Computed values

We ran r²SCAN+rVV10 on Sr3GeO5 in P4/ncc and found that its formation energy is -2.9 eV per atom.
We ran DFT (r2SCAN) on Hf6Ba2N9 in P-1 (no spin) and found that its formation energy is -1.8 eV per atom.
We ran DFT (r2SCAN) on In5Rh6Ta in R3m and found that its formation energy is -0.4 eV per atom.
When Zn7Zr4Li in P2/m is calculated with DFT (r2SCAN), the formation energy is -0.3 eV per atom.